formula  case  theory  remark  result
borophosphosilicate glass with three B and two P to 14 Si (modelled as Si28B6P4O75)  reaction Si-O + HBr → Si-Br + H-O of one molecule with one Si-O bond, at one 1.62 Å bond picked for a low transition state, with the attacked Si bonded to 4 O, and the leaving O to 1 B and 1 Si at an angle of 123° to the bond  rev-vdW-DF2 on r²SCAN+rVV10 geometries  the same calculation in r2SCAN+rVV10 missed its lab check on reaction energies; the glass is a bond-switching model; other bonds change too  E(product) − E(empty glass) − E(free molecule) 0.62 eV
N₂H₄(ads) → NH₂NH(ads) + H(ads) on Ir(111) at a Cl precoverage of 7.8 nm⁻²  simulation cell of 1.03 nm² in the surface plane  r²SCAN+rVV10//rev-vdW-DF2  not checked against measurements; the layer rearranges into a higher form than its reference, and a lower one may exist; the search may have missed a lower arrangement of the layer  energy of reaction with all species adsorbed separately 0.98 eV
GeO₂ in the amorphous state  reaction Ge-O + HCl → Ge-Cl + H-O of one molecule with one Ge-O bond, site selected as typical, Ge–O distance 1.75 Å, first shell of 4 O for the attacked Ge and 2 Ge for the leaving O, Ge–O–Ge = 126°  r²SCAN+rVV10  this method missed its lab check on reaction energies; a learned potential made the glass  E(product) − E(empty glass) − E(free molecule) 0.42 eV
Si₀.₅Ge₀.₅(100) (2×1) reconstruction with one F on each atom of the dimers  etch step F(g) → F (on the site's own Ge), with the surface's Ge-Si and Ge-F parted, and Si-F formed (the first reaction of F• near the Ge-Si back bond of (*Si)GeF3; once the site has reacted with 2 F2), at a site where one Ge atom starts bonded to F at 1.70, F at 1.75, F at 1.75, F at 2.28, Si at 2.37 Å, 1.22 nm² cell  RPBE//r²SCAN+rVV10  not checked against measurements; one random arrangement of the alloy  reaction energy with the separated reactants as the zero of energy -3.39 eV
the reaction SiH2I2* → SiHI2* + H* on Si-terminated NbSi2(10-12) precovered with 6.5 Br per nm²  1.53 nm² cell  RPBE//rev-vdW-DF2  not checked against measurements; the surface itself rearranges; the layer rearranges into a higher form than its reference, and a lower one may exist  energy of reaction with all species adsorbed separately 1.11 eV
H-covered Si(110) with one adatom bound to each topmost Si  etch step (*Si)(*SiH)SiI2 → the surface without it + SiI2(g) (SiI2 leaving; once the site has reacted with 1 HI), periodic slab with a lateral area of 1.25 nm²  r²SCAN+rVV10  this method missed its lab check on desorption  energy change on reaction to the separated products 0.93 eV; E_des of the gaseous product 0.58 eV
the reaction CHCHCCHCHCHO* + O* → CHCHCCHCHCO* + OH* on Rh(100)  -  RPBE//rev-vdW-DF2  not checked against measurements  energy of reaction with all species adsorbed separately -0.65 eV
CCCHCCF₂(ads) → CCCHCCF(ads) + F(ads) on Al/Cu-terminated θ-CuAl₂(101)  -  r²SCAN+rVV10//rev-vdW-DF2  not checked against measurements  energy of reaction with all species adsorbed separately -1.61 eV
cyclo[CH₂CH₂CH₂CH₂CH]* → cyclo[CH₂CH₂CH₂CHCH]* + H* on Hf/N-terminated HfN(100)  -  r²SCAN+rVV10//rev-vdW-DF2  not checked against measurements  energy of reaction with all species adsorbed separately -0.11 eV
α-cristobalite SiO2(101) with 4.9 single silanols per nm²  reaction O-InEt2* + O3 → O-InEt(OOOEt)* (oxidant's insertion; following O-H* + InEt3 → O-InEt2* + C2H6; the grafted In is bonded to one O and one OH of the surface), 1.63 nm² cell  RPBE//r²SCAN+rVV10  not checked against measurements  reaction energy with the separated reactants as the zero of energy, to the product -2.21 eV; reaction energy for the lowest-energy site found, from separated reactants to product -2.40 eV
TiSi₂O₆ in the amorphous state  reaction Si-O + H2O → Si-OH + H-O of one molecule with one Si-O bond, site selected as typical, Si–O distance 1.61 Å, first shell of 4 O for the attacked Si and 2 Si for the leaving O, Si–O–Si = 134°  r²SCAN+rVV10  this method missed its lab check on reaction energies; a learned potential made the glass; other bonds change too; the search is unsure in glasses with a metal; the attacked bond doesn't fully break; counted from a lower form of the glass  E(product) − E(empty glass) − E(free molecule) 0.26 eV
clean rutile-type SnO₂(110)  etch step F2(g) → F (on 1 O) + F (on 1 Sn) (F2 breaking its F-F bond), periodic slab with a lateral area of 1.29 nm²  RPBE//r²SCAN+rVV10  not checked against measurements; sensitive to the slab's thickness  product energy minus the sum of the isolated reactant energies -2.09 eV